{"compound": "low-density a-InGaZnO4 (ρ = 5.24 g/cm³)", "system": "O atom (bonded to 4 In; 3.41 Å from the defect) at interstitial H (charge +1; as a hydroxyl; nearest metals In at 2.6 Å, In at 2.6 Å, In at 2.9 Å, Ga at 3.1 Å and In at 3.1 Å)", "method": "DFT (r2SCAN)", "remark": "such values missed their lab check; a learned potential made the glass", "¹⁷O C_Q [MHz]": -2.32, "asymmetry η_Q of the quadrupole coupling tensor": 0.77}